Simulation summary

r²SCAN gives HfAg4Zn5 (P4/mmm) a stiffness matrix element C11 of 136 GPa, a stiffness matrix element C12 of 96.1 GPa, a stiffness matrix element C13 of 101 GPa, a stiffness matrix element C33 of 120 GPa, a stiffness matrix element C44 of 68.7 GPa and a stiffness matrix element C66 of 54.1 GPa.
r²SCAN predicts that BaRuO4F (P-1) has a stiffness matrix element C44 of 3.6 GPa, a stiffness matrix element C55 of 19.2 GPa, a stiffness matrix element C66 of 11.6 GPa, a stiffness matrix element C14 of 2.8 GPa, a stiffness matrix element C15 of -2.0 GPa and a stiffness matrix element C16 of 2.9 GPa.
r²SCAN predicts that PrNb3O9 (P21/c) has a stiffness matrix element C44 of 56.9 GPa, a stiffness matrix element C55 of 103 GPa, a stiffness matrix element C66 of 82.2 GPa, a stiffness matrix element C15 of -0.4 GPa, a stiffness matrix element C25 of 11.4 GPa and a stiffness matrix element C35 of -0.6 GPa.
r2SCAN+rVV10 gives AgCuPSe4 (I-4) a stiffness matrix element C11 of 39.3 GPa, a stiffness matrix element C12 of 29.4 GPa, a stiffness matrix element C13 of 32.6 GPa, a stiffness matrix element C33 of 44.1 GPa, a stiffness matrix element C44 of 9.6 GPa and a stiffness matrix element C66 of 11.9 GPa.
r²SCAN gives HfZr2Pd4As4 (Pm) a stiffness matrix element C44 of 57.5 GPa, a stiffness matrix element C55 of 50.4 GPa, a stiffness matrix element C66 of 72.4 GPa, a stiffness matrix element C15 of 4.7 GPa, a stiffness matrix element C25 of -0.7 GPa and a stiffness matrix element C35 of 7.5 GPa.
r2SCAN+U gives Sr2VO(AsO4)2 (Cc) a stiffness matrix element C44 of 49.2 GPa, a stiffness matrix element C55 of 64.6 GPa, a stiffness matrix element C66 of 29.9 GPa, a stiffness matrix element C15 of -15.0 GPa, a stiffness matrix element C25 of 5.2 GPa and a stiffness matrix element C35 of -1.0 GPa.
r2SCAN+rVV10 gives C10H5Cl2NO2 (P-1) a stiffness matrix element C24 of -0.9 GPa, a stiffness matrix element C25 of -3.1 GPa, a stiffness matrix element C26 of -5.1 GPa, a stiffness matrix element C34 of 0.8 GPa, a stiffness matrix element C35 of -7.8 GPa and a stiffness matrix element C36 of -1.8 GPa.
r²SCAN gives Ca2NiPtP2 (Pmc21) a stiffness matrix element C44 of 75.1 GPa, a stiffness matrix element C55 of 44.8 GPa and a stiffness matrix element C66 of 26.9 GPa.
r2SCAN+rVV10 predicts that C13H8ClCuN5O (P21/m) has a stiffness matrix element C11 of 22.5 GPa, a stiffness matrix element C12 of 11.4 GPa, a stiffness matrix element C13 of 13.6 GPa, a stiffness matrix element C22 of 37.5 GPa, a stiffness matrix element C23 of 19.5 GPa and a stiffness matrix element C33 of 23.6 GPa.
r2SCAN+rVV10 predicts that Ag2MnP2S6 (C2/c) has a stiffness matrix element C46 of -0.4 GPa.
r2SCAN+rVV10 gives C12H19NOZn (P-1) a stiffness matrix element C44 of 7.0 GPa, a stiffness matrix element C55 of 2.8 GPa, a stiffness matrix element C66 of 6.0 GPa, a stiffness matrix element C14 of -1.7 GPa, a stiffness matrix element C15 of -1.8 GPa and a stiffness matrix element C16 of -0.2 GPa.
r²SCAN predicts that La2Al2GeS8 (Cmc21) has a stiffness matrix element C11 of 115 GPa, a stiffness matrix element C12 of 48.4 GPa, a stiffness matrix element C13 of 32.3 GPa, a stiffness matrix element C22 of 105 GPa, a stiffness matrix element C23 of 28.8 GPa and a stiffness matrix element C33 of 64.8 GPa.
r²SCAN gives Pb3(IO3)2Cl4 (C2/c) a stiffness matrix element C11 of 48.4 GPa, a stiffness matrix element C12 of 16.7 GPa, a stiffness matrix element C13 of 14.0 GPa, a stiffness matrix element C22 of 59.6 GPa, a stiffness matrix element C23 of 20.4 GPa and a stiffness matrix element C33 of 49.3 GPa.
r²SCAN predicts that LaCu2Si2 (I4/mmm) has a stiffness matrix element C11 of 205 GPa, a stiffness matrix element C12 of 50.8 GPa, a stiffness matrix element C13 of 81.6 GPa, a stiffness matrix element C33 of 179 GPa, a stiffness matrix element C44 of 91.2 GPa and a stiffness matrix element C66 of 66.1 GPa.
r²SCAN predicts that Y4Co4Ga (C2/m) has a stiffness matrix element C46 of -2.4 GPa.
r²SCAN gives LaIrAl11 (C2/m) a stiffness matrix element C11 of 183 GPa, a stiffness matrix element C12 of 65.7 GPa, a stiffness matrix element C13 of 63.4 GPa, a stiffness matrix element C22 of 194 GPa, a stiffness matrix element C23 of 72.0 GPa and a stiffness matrix element C33 of 120 GPa.